r2SCAN+U gives LiNi16IrO18 in Cm a formation energy of -1.2 eV atom⁻¹. r²SCAN predicts that Ge<sub>2</sub>N<sub>4</sub>Sc<sub>5</sub> in P4mm (NSP calculation) has a formation energy of -1.5 eV atom⁻¹. r²SCAN gives CHf<sub>2</sub>Hg<sub>2</sub>N<sub>2</sub>Zr<sub>2</sub> in P-3m1 a formation energy of -1.2 eV atom⁻¹. r²SCAN gives In<sub>3</sub>Pt<sub>2</sub>Sn in Pn-3m a formation energy of -0.6 eV atom⁻¹. r²SCAN gives BaLaCuS3 in Pnma (no spin) a formation energy of -2.0 eV atom⁻¹. HSE06+D3 gives As<sub>2</sub>BaLi<sub>4</sub> in R-3m a formation energy of -1.0 eV atom⁻¹. r2SCANh predicts that Li3LaAs2 in P-3m1 has a formation energy of -1.2 eV atom⁻¹. r²SCAN gives Al<sub>6</sub>C<sub>9</sub>Zr<sub>5</sub> in R-3m a formation energy of -0.7 eV atom⁻¹.